| Compound | Space group | Theory | Remark | Result |
|---|---|---|---|---|
| Y2FeAu | P4/mmm | r2SCAN | With all its spins parallel, the crystal lies 5.8 meV per spin above this order in r2SCAN, which is far less than in the model. So its spins don't follow the model, and none of these values can be relied on | Neel temperature 464 K; mean field temperature 607 K; Curie Weiss temperature 479 K; magnon bandwidth 228 meV; fastest magnon speed 26 km/s |
| SrCaMn2O6 | Pmc21 | r2SCAN | - | Neel temperature 100 K; mean field temperature 165 K; Curie Weiss temperature -248 K; magnon bandwidth 32 meV; fastest magnon speed 10 km/s; slowest magnon speed 6.8 km/s |
| BaZnIrO5 | C2/c, #15 | r2SCAN | With all its spins parallel, the crystal lies 55 meV per spin above this order in r2SCAN, which is far more than in the model. So its spins don't follow the model, and none of these values can be relied on | Neel temperature 66 K; mean field temperature 99 K; Curie Weiss temperature -62 K; magnon bandwidth 23 meV; fastest magnon speed 11 km/s; slowest magnon speed 6.2 km/s |
| YOs3O9 | P2_1/m, #11 | r2SCAN | - | Neel temperature 454 K; mean field temperature 907 K; Curie Weiss temperature -541 K; magnon bandwidth 415 meV; fastest magnon speed 57 km/s; slowest magnon speed 18 km/s |